According to HISS, Ti5Sn (No. 65) has a theoretical band gap of 0.00 eV.
At the SCAN level, Ba2LuPO6 (Fm-3m) (on the lattice of Ba2LuSbO6) shows a theoretical Eg^dir of 3.251 eV.